First-principles data

| formula | space group | case | theory | result |
|---|---|---|---|---|
| NbMoSe4 | Amm2, orthorhombic | - | rev-vdW-DF2 | mean density of states in a window of roughly ±0.4 eV centred on E_F 0.416 states/eV per atom |
| Cu2ZnGaTe4 | I-4, tetragonal | +1% uniaxial strain along [100] | r2SCAN meta-GGA | mean atomic volume 27 A^3/atom |